DFT (r2SCAN) run on Sc4Ni3Pt2 (space group C2/m) finished: unscreened plasma energy of the conduction electrons = 3.89 eV, unscreened plasma energy (minimum over polarisation directions) = 3.21 eV, lowest plasmon energy ħω_pl = 12.12 eV, solar absorptance αs (opaque) = 43 %, visible light transmission (VLT) through a 10 nm film = 30 %, width of the hyperbolic region = 0.00 eV
DFT (r2SCAN) run on Mg2AuGe (space group Pmmn, #59) finished: unscreened plasma energy of the conduction electrons = 6.77 eV, unscreened plasma energy (minimum over polarisation directions) = 5.46 eV, lowest plasmon energy ħω_pl = 13.29 eV, plasmonic figure of merit −ε′/ε″ at 633 nm = 1.4, solar absorptance αs (opaque) = 20 %, visible light transmission (VLT) through a 10 nm film = 22 %
DFT (r2SCAN) run on Y7Ga2Te2 (space group Imm2) finished: nearest-neighbour Y–Ga distance = 2.94 Å, nearest-neighbour Y–Te distance = 3.10 Å
DFT (r2SCAN) run on Rh2MoIn (space group P4/mmm, #123) finished: rigidity modulus = 105 GPa, elastic modulus = 270 GPa, Poisson's ratio = 0.29, volumetric mass density = 11.2 g/cc, B = 215 GPa, elastic anisotropy index Aᵁ = 0.31